First-principles data

Zr6AgBi (Fmmm) | r2SCAN | resistivity times mean free path along worst axis: 29.9 ×10⁻¹⁶ Ω m²
ordered Ba0.4Sr0.4Ca0.2 (No. 71) | r2SCAN | resistivity times mean free path along worst axis: 139 ×10⁻¹⁶ Ω m² | spin polarisation of current: 34 %
HfVAl6 (No. 123) | r2SCAN | resistivity times mean free path along worst axis: 40.5 ×10⁻¹⁶ Ω m² | spin polarisation of current: -4 %
Zr2ZnIn3 (No. 65) | r2SCAN | resistivity times mean free path along worst axis: 22.1 ×10⁻¹⁶ Ω m²
TaNi12Sn3 (No. 123) | r2SCAN | resistivity times mean free path along worst axis: 110 ×10⁻¹⁶ Ω m²
CuAu5 (No. 189) | r2SCAN | resistivity times mean free path along worst axis: 9.54 ×10⁻¹⁶ Ω m²
Ti2VIr (No. 40) | r2SCAN | resistivity times mean free path along worst axis: 21.1 ×10⁻¹⁶ Ω m²
Y8P4S3 (No. 12) | r2SCAN | resistivity times mean free path along worst axis: 28.1 ×10⁻¹⁶ Ω m²
TbPtGa (Pnma) | r2SCAN | resistivity times mean free path along worst axis: 22.8 ×10⁻¹⁶ Ω m²
Y5PtAg4 (No. 123) | r2SCAN | resistivity times mean free path along worst axis: 15.5 ×10⁻¹⁶ Ω m²
CrNi4Cu (P4/mmm) | r2SCAN | resistivity times mean free path along worst axis: 15.0 ×10⁻¹⁶ Ω m² | spin polarisation of current: 26 %
Ti6Pd5Au (No. 71) | r2SCAN | resistivity times mean free path along worst axis: 11.6 ×10⁻¹⁶ Ω m²